{"formula": "Mg replacing Ni at a (011) twin boundary in NiSi (MnP-type)", "case": "number of solute atoms per unit GB area = 1.51 nm⁻²", "xc": "RPBE", "remark": "not checked against measurements", "segregation energy from the same sort of site in bulk NiSi (negative if bound) (most stable site) [eV]": -0.72}